Calculated properties

When Al substituting for Pb in PbCdSn2Se4 [P-1] (1 in 4) is calculated with HSE06, the substitution energy is 0.13 eV.
When the (100) Sr2AgAl surface [P21/m, monoclinic] (thickness t = 11.9 Å) is calculated with PBEsol, the workfunction is 2.89 eV.